Computed values

r²SCAN+U run on BaCr4Sb2O12 (I4/m) finished: magnitude of the spin contribution to the chromium magnetic moment in the presence of SOC = 2.39 μ_B